Simulation summary

| compound | symmetry | functional | formation energy [eV per atom] |
|---|---|---|---|
| hexagonal TaHS2 | No. 190 | r2SCAN+rVV10 | -1.00 |
| rhombohedral Ca4NiO6 | No. 167 | r2SCAN | -2.64 |
| hexagonal K3Sc3PoSe5 | No. 189 | r2SCAN | -1.75 |
| rhombohedral NiNb6S14 | No. 146 | r2SCAN+rVV10 | -1.07 |
| orthorhombic Zr3N4 (trizirconium tetranitride) | No. 65 | r2SCAN | -1.58 |
| tetragonal ZnAl2GeP4 | No. 121 | HSE06 | -0.51 |
| tetragonal SrNdCoSi | No. 129 | r2SCAN+rVV10 | -0.45 |
| orthorhombic Ba5Sb2O2 | No. 38 | r2SCAN | -1.97 |